Al2 In3 N2 P3 in R3m, no. 160; PET-OMat-S (machine-learned potential); formation energy -0.25 eV per atom
Ge1 Zr2 in P-62m, no. 189; r2SCAN meta-GGA; formation energy -0.79 eV per atom
MgYPt2Si2 in P-3m1; DFT (PBEsol); formation energy -0.98 eV per atom
Al2InSi3C3N3 in P31m; r2SCAN+D3(BJ) (remark: doubtful: it includes the strain energy of another functional's geometry); formation energy -0.72 eV per atom
ordered PtTe0.375Se0.625 in Cm, no. 8; SG4 (remark: doubtful: it includes the strain energy of another functional's geometry); formation energy -0.30 eV per atom
Mo1 Se8 V1 W2 in P2, no. 3; DFT-LDA (remark: doubtful: it includes the strain energy of another functional's geometry); formation energy -0.51 eV per atom
Co4 Cu1 in R-3m, no. 166; SevenNet-0 (machine-learned potential); formation energy 0.03 eV per atom
Na2PdCl6 (sodium hexachloropalladate(IV)) in R-3, no. 148; SevenNet-0+D3(BJ) (machine-learned potential); formation energy -1.20 eV per atom
As1 O8 P1 Zn3 in P1, no. 1; SevenNet-l3i5 (machine-learned potential); formation energy -1.62 eV per atom
Ca1 In2 S2 Te2 in C2, no. 5; HSE06 hybrid DFT; formation energy -0.87 eV per atom
Co1 Mo1 O6 Te1 in P2_12_12, no. 18; HSE06 hybrid DFT (remark: not the ground state; doubtful: it includes the strain energy of another functional's geometry); formation energy -1.54 eV per atom
Co1 Pd2 Se4 in C2/m, no. 12; r2SCAN meta-GGA; formation energy -0.27 eV per atom